Simulation summary

Crystal & Case & Functional & Remark & N(E) within ~0.4 eV of E$_F$ [states/eV per atom] & Electron spin polarization in an energy window around E$_F$ [%] & net magnetic moment of the simulation cell (spin only) [μB] & Highest spin moment of any atom [μB] \\
\hline
Yb$_2$MnS$_4$ thiospinel & neutral ytterbium-on-manganese antisite defect, 28-atom cell & mTASK & 4f moments left out & 0.192 & -14.31 & 15.27 & 4.481 \\